## HNEtMe adsorbed on Si(100)-(2×1), with one H on each dimer atom, coverage 0.85 per nm², intact
r2SCAN+rVV10 results
remark: not checked against measurements
adsorption energy (negative if bound): -0.32 eV

## an isolated pair of neutral Si and Cd atoms, lowest electronic state found, classical scattering by the repulsive part of the potential, by centre-of-mass energy
scalar-relativistic CCSD(T) results
remark: not checked against measurements
σm at 100 eV: 3.77 Å²
σm at 300 eV: 2.33 Å²
σm at 1000 eV: 1.19 Å²
σm at 3000 eV: 0.567 Å²

## SiH2(NHtBu)2 adsorbed on bare Ru(0001), coverage 0.63 per nm², intact
vdW-DF2 results
remark: the same calculation in r2SCAN+rVV10 missed its lab check; at best metastable, as a reacted form is lower in r2SCAN+rVV10
adsorption energy (negative if bound): -2.05 eV

## gas-phase electron-impact dissociative ionization AsO₂I + e⁻ → O⁺ + AsOI + 2e⁻
B2GP-PLYP-D3(BJ)//ωB97X-D3(BJ) results
remark: not checked against measurements
thermodynamic threshold energy at 0 K: 16.62 eV

## substitutional Ga at a lattice site 2.2 Å below the stepped Ir(211) surface
BEEF-vdW on rescaled rev-vdW-DF2 geometries results
remark: the same calculation in rev-vdW-DF2 missed its lab check on pure metals
substitution energy E_sub with GaH₃ gas minus 3/2 H₂ as the Ga reservoir and solid Ir as the Ir reservoir: -2.05 eV
E_seg (vs. equivalent site 4.6 Å deep, negative when this site is preferred): -0.50 eV

## gas-phase dissociation TiCp(NMe2) → Ti(NMe2) + Cp
B2GP-PLYP-D3(BJ)//ωB97X-D3(BJ) results
remark: not checked against measurements; a ground state's spin is unsure
energy required to break the bond at T = 0 K: 4.45 eV

## ZrO2 (space group Pca21), interstitial Cu
DD-RSH-CAM results
remark: this charge state isn't settled
nearest-neighbour Cu–O distance, charge state -2: 2.05 Å
nearest-neighbour Cu–O distance, charge state -3: 2.01 Å

## the gas-phase dissociative ionization e⁻ + GeMe3Et → GeMe3 + C2H5⁺ + 2 e⁻
PBE0-D3(BJ)//ωB97X-D3(BJ) results
remark: not checked against measurements
thermodynamic threshold energy at 0 K: 11.31 eV

## clean amorphous InGaZnO₄, C atom (in a molecule with no bond to the surface; bonded to H and 3 F) of intact adsorbed CHF3, coverage 0.86 per nm²
r2SCAN ΔSCF on r2SCAN+rVV10 geometries results
remark: its lab check passed, but had no case like this; one small patch, and a learned potential made the glass; less sure, as electrons probably drifted into a level that the hole pulls down
C 1s XPS peak position on a binding-energy scale zeroed at the adsorbate-free surface's vacuum level and calibrated with one measured line: 298.33 eV

## otherwise clean Si(001)-(2×1) with rebonded SB step edges, reaction Br* + H* → HBr(g) (recombinative desorption) at two neighbouring rebonded atoms at a step's foot (Si-Br and Ge-H), 4.73 nm² cell
RPBE//r2SCAN+rVV10 results
remark: not checked against measurements; a structure isn't fully relaxed; the steps were kept buckled, though a level form with spins is lower in some methods
ΔE_rxn (separated products): 1.98 eV

## gaseous YOBr, name: bromooxoyttrium
CCSD(T)//ωB97X-D3(BJ) results
remark: not checked against measurements
vertical ionization energy: 9.41 eV
adiabatic ionization potential: 9.05 eV
vertical electron affinity: 1.36 eV
EA (adiabatic): 1.48 eV
vertical detachment energy of the anion: 1.50 eV

## vacuum-separated Hf₀.₅Zr₀.₅O₂ (010) slab containing 12 cation planes and constructed from the non-centrosymmetric orthorhombic structure (space group Pca2_1), polar axis c, Hf and Zr in alternate planes, bare
r2SCAN+rVV10 results
remark: not checked against measurements
surface energy per unit area (mean of both faces): 2.20 J/m²
energy above the bulk monoclinic (P21/c) polymorph: 342.9 meV per cation
energy of the uncleaved crystal above the bulk monoclinic phase (space group P21/c): 38.7 meV per cation
absolute electrostatic potential energy difference between the vacuum regions on either side of the slab: 0.00 eV

## Mo(110) + 5.4 Cl nm⁻² (terrace), etch step *MoOCl2 + *Cl → MoOCl3(g) (the Mo is an adatom, and takes Cl from the terrace), 1.12 nm² cell
RPBE//r2SCAN+rVV10 results
remark: not checked against measurements; a structure isn't fully relaxed; the saddle may be that of another motion
Ea from an intermediate: 0.60 eV
reverse barrier height referenced to an intermediate: 0.15 eV

## HNEt2 adsorbed on fluorinated monoclinic HfO2(-111), with 18.3 F per nm², coverage 0.76 per nm², intact
RPBE-D3//r2SCAN+rVV10 results
remark: not checked against measurements; the surface is metastable, as it has a lower form; a bond of the surface opens
adsorption energy (negative if bound): -1.03 eV

## gas-phase dissociative ionization e⁻ + GeCl3(Me-amd) → GeCl2(Me-amd) + Cl⁺ + 2 e⁻, Me-amd: N,N'-dimethylacetamidinato
B2GP-PLYP-D3(BJ)//ωB97X-D3(BJ) results
remark: not checked against measurements
thermodynamic threshold energy at 0 K: 16.65 eV

## subsurface interstitial F under the Al/Sc-terminated Al3Sc(111) surface, 1.1 F atoms/nm², most stable site 2.15 to 4.3 Å deep
RPBE on rescaled rev-vdW-DF2 geometries results
remark: the same calculation in rev-vdW-DF2 missed its lab check on pure metals
energy of absorption per F atom from HF gas, releasing ½ H₂ gas (negative for exothermic uptake): 0.80 eV
energy relative to adsorbed F: 2.29 eV